First-principles data

| compound | space group | case | functional | remark | result |
|---|---|---|---|---|---|
| Zr2TiAl | Fm-3m | - | EAM (force field) | without LO-TO splitting | maximum zone-center phonon frequency (no LO-TO splitting) 228 1/cm |
| Pd2In3 | P-3m1 | -2.4% biaxial strain in the (0001) plane, other dimensions held | hybrid DFT (HSE06) | - | density of states within about 0.2 eV of the Fermi energy 0.226 states/eV per atom |
| ordered Sr0.5Ca0.5Sn2Se3 | C2/m | - | PET-OMAD-S (machine-learned potential) | - | K0 46 GPa |
| Ca2AlSbO6 | C2/m | - | DFT (r2SCAN) | - | lowest optical phonon frequency at Γ (imaginary shown as negative) 72.49 1/cm |
| Al4PAs3 | Pmm2 | - | DFT (LDA) | - | cell volume per atom 21.8 Å³ per atom |
| Sc3Co6Cd2In | C2/m | - | DFT (r2SCAN) | - | E_form 0.00 eV/atom |
| ordered Ga0.25Al0.75As0.75Sb0.25 | Cm | -0.5% biaxial strain in the (100) plane | hybrid DFT (HSE06) | - | lattice parameter along the a axis 13.63 Å; unit-cell edge length b 4.081 Å; unit-cell parameter c 7.070 Å; mass density 4.264 g/cm^3; average nearest-neighbor distance 2.477 Å; smallest first-neighbour distance of aluminum 2.459 Å |
| Ge2BiInTe5 | Cm | - | DFT (PBEsol) | doubtful: differences from other cells or methods may come from unequal k-meshes, smearings or other settings | lowest optical phonon frequency at Γ (imaginary shown as negative) -41.78 1/cm |
| Na2GeMoN4 | I-4 | - | DFT (PBEsol) | - | lowest optical phonon frequency at Γ (imaginary shown as negative) 127.4 1/cm |
| H4SnNCl3 | R3 | - | MACE-MPA-0+D3(BJ) (machine-learned potential) | - | lowest optical phonon frequency at Γ (imaginary shown as negative) 52.39 1/cm |
| HgBeZn2S4 | R3m | - | DFT (r2SCAN) | - | mass density 4.948 g/cm^3; average nearest-neighbor distance 2.266 Å; lattice parameter along the a axis 3.784 Å; unit-cell parameter c 38.05 Å; average of the 4 shortest interatomic distances from the Hg site 2.516 Å |
| Nb2Zn | P4/nmm | - | PET-OMAD-S (machine-learned potential) | - | lowest optical phonon frequency at Γ (imaginary shown as negative) 51.44 1/cm |
| Mo2AlRh | Cmmm | on the lattice of Mo2IrRh | HISS | - | computed bandgap 0.00 eV |
| Ti3CoIr2Al6 | Cmmm | at 15 GPa | DFT (PBEsol) | - | lowest optical phonon frequency at Γ (imaginary shown as negative) 119.0 1/cm |
| LuNi4Au | F-43m | on the lattice of HfNi4Au | PBEsol+DMFT | - | maximum PM-phase persistent d-shell moment 0.163 μB; largest instantaneous d-shell magnetic moment 1.010 μB; m*/m_band 1.683 |
| Zr2NiP | Amm2 | - | GAM | - | E_form -0.81 eV/atom |
| L10 VPt | - | - | PET-OMat-S (machine-learned potential) | without LO-TO splitting | maximum zone-center phonon frequency (no LO-TO splitting) 215 1/cm |
| Cu2MnGeS2Te2 | Fmm2 | - | DFT (r2SCAN) | - | cell volume per atom 23.0 Å³ per atom |
| KInSi | P-6m2 | - | DFT (r2SCAN) | - | lowest optical phonon frequency at Γ (imaginary shown as negative) 82.29 1/cm |
| Ga7N5As2 | R3m | - | PET-MAD-S 1.6 (machine-learned potential) | - | E_form -0.36 eV/atom |
| ZnTiF6 | Fm-3m | -3% biaxial strain in the (001) plane | GLLB-SC | - | computed lowest direct band-gap energy E_dir 6.829 eV |
| CoPtNi2GeSi | P4mm | - | MACE-MPA-0 (machine-learned potential) | - | highest Γ-point phonon frequency of the simulation cell 354.6 1/cm |
| BiO2 | C2/c | +3% uniaxial strain along [001], other dimensions held | DFT (r2SCAN) | - | static dielectric constant 27.5 |
| V3MoS5Se3 | P3m1 | - | rVV10 | - | single-crystal elastic constant C13 12.10 GPa; single-crystal elastic constant C33 53.94 GPa; single-crystal elastic constant C44 9.07 GPa; largest atomic spin magnetic moment 0.816 μB; polycrystalline Poisson's ratio ν (Hill average) 0.276 |